{"compound": "Zn2Ge3O8", "space_group": "C2/m, #12", "method": "DFT-PBEsol", "direction-averaged optical dielectric constant": 4.109, "n∞ (orientational average)": 2.027}
{"compound": "RaCaSe2", "space_group": "R-3m", "system": "on the lattice of RaPbSe2", "method": "AK13", "direction-averaged optical dielectric constant": 4.278, "n∞ (orientational average)": 2.068, "ne − no": 0.010}
{"compound": "Cs2Rb2Br3I", "space_group": "Cmmm", "method": "r2SCAN+D3(BJ)-ATM", "direction-averaged optical dielectric constant": 2.484, "n∞ (orientational average)": 1.576}
{"compound": "CaSiPAs", "space_group": "I212121, #24", "method": "DFT-PBEsol", "remark": "doubtful", "direction-averaged optical dielectric constant": 11.05, "n∞ (orientational average)": 3.324}
{"compound": "RbLi2Sb", "space_group": "Fm-3m", "method": "AK13", "direction-averaged optical dielectric constant": 6.500, "n∞ (orientational average)": 2.550, "ne − no": 0.000}
{"compound": "HfAuIn", "space_group": "F-43m, #216", "method": "DFT-PBEsol", "remark": "doubtful", "direction-averaged optical dielectric constant": 21.33, "lattice thermal conductivity (κxx + κyy + κzz)/3 at room temperature [W/m·K]": 12.96, "Tr(κL)/3 at room temperature with zero isotopic mass variance [W/m·K]": 13.01, "n∞ (orientational average)": 4.618}
{"compound": "Ca2CdZn2Te5", "space_group": "I-4m2", "method": "DFT-PBEsol", "remark": "doubtful", "direction-averaged optical dielectric constant": 6.856, "n∞ (orientational average)": 2.618}
{"compound": "MgCdZnSe3", "space_group": "P1", "method": "DFT-r2SCAN", "direction-averaged optical dielectric constant": 5.571, "n∞ (orientational average)": 2.360}